formula & case & theory & remark & zinc-67 quadrupolar coupling C_Q [MHz] & asymmetry ηQ of the quadrupole coupling tensor \\
\hline
amorphous GaZnO_x (Ga/Zn = 1/1) & Zn atom (bonded to 3 O; to 4 O without the defect; 2.27 Å from the defect) at an O vacancy (charge +2; the missing O was bonded to 4 Zn; nearest metals Zn at 2.3 Å, Zn at 2.5 Å, Zn at 2.7 Å, Zn at 2.7 Å and Ga at 3.3 Å) & r2SCAN & such values missed their lab check; a learned potential made the glass & 50.9 & 0.20 \\
In-Ga-Zn oxide (amorphous, 2:1:2 metal atomic ratio) & Zn atom (bonded to 4 O at 1.93 to 2.02 Å), defect-free quenched configuration #6 & r2SCAN & such values missed their lab check; a learned potential made the glass & 16.5 & 0.73 \\
amorphous Ga-Zn oxide (Ga:Zn = 1:5) & Zn atom (bonded to 4 O at 1.91 to 2.28 Å), defect-free, quenched sample 6 & r2SCAN & such values missed their lab check; a learned potential made the glass & 29.8 & 0.44 \\
amorphous In-Zn oxide (In:Zn = 1:1) & Zn atom (bonded to 4 O; 3.69 Å from the defect) at an O vacancy with one H 2.2 Å away (charge -1; as H on metal; the missing O was bonded to 2 In and 1 Zn; the metals nearest to the vacant site are In at 1.6 Å, In at 1.8 Å, Zn at 2.3 Å, In at 3.2 Å and In at 3.3 Å) & r2SCAN & such values missed their lab check; a learned potential made the glass; the structure isn't a minimum in HSE06; it may ionize in a larger cell; metals trap two of the electrons, and in HSE06 such forms are almost never as stable as charge +1 & -20.2 & 0.66 \\